r2SCAN predicts that hexagonal BaAuZn (#187) has an interband imaginary permittivity ε″ at 3 eV of 4.3 and an interband imaginary permittivity ε″ at 5 eV of 6.1.
r2SCAN gives cubic ZrNi₄Sb (#216) a shortest Ni–Ni bond length of 2.42 Å, a NN Zr–Ni separation of 2.85 Å and a NN Ni–Sb separation of 2.86 Å.
HSE06 predicts that orthorhombic K₂NaCdBr₅ (#36) has a calculated smallest direct gap of 3.93 eV, a calculated electronic band gap E_g with SOC included of 3.82 eV and a calculated minimum direct band gap with spin-orbit coupling of 3.83 eV.
r2SCAN gives ScMg2Pt (Cmcm) a G of 29.9 GPa, a tensile modulus of 79.8 GPa, a lateral contraction ratio ν of 0.33, a mass per unit volume of 6.00 g cm⁻³, a bulk modulus B of 79.6 GPa and a universal anisotropy index (5G_V/G_R + K_V/K_R − 6) of 1.8.
r2SCAN+U predicts that rhombohedral CsUCl₆ (#166) has an in-plane electron effective mass m*_ab of 5.8 m_0 and an electron effective mass m_e* along the c direction of 17 m_0.
r2SCAN+rVV10 gives monoclinic K₃TlBi₂Se₆ (#12) a formation energy from the elements of -0.85 eV/atom.
r2SCAN predicts that trigonal Cs₂LaGdO₄ (#164) has an average Cs Bader charge of 0.78 e, an average La Bader charge of 2.04 e, an average Gd Bader charge of 2.11 e and an average O Bader charge of -1.43 e.
r2SCAN+rVV10 gives monoclinic SnTe₂Se₆ (#12) a compression modulus of 30 GPa.